Simulation summary

BaPbHf₂O₆ (space group Fm3̄m) was studied in PBEsol (remark: doubtful), where its harmonic mean of the directional hole effective masses equals 1.463 mₑ.

CsBiSSe (space group R3m) (+1.6% biaxial strain in the (0001) plane) was studied in r2SCAN, where its harmonic mean of the directional hole effective masses equals 0.944 mₑ, its E(ε) − E(0) equals 3.317 meV atom⁻¹ and its mean in-plane stress σ_∥ (positive = tensile) equals 1.001 GPa.

Within rev-vdW-DF2, ordered Ba₁.₅Sr₀.₅GeO₃ (space group P3̄m1) (-2% biaxial strain parallel to (101̄0)) is found to have a harmonic mean of the directional hole effective masses of 1.052 mₑ.

Ba2Sr4N3H3 (space group C2/m) was studied in PBEsol (remark: doubtful), where its harmonic mean of the directional hole effective masses equals 1.471 mₑ.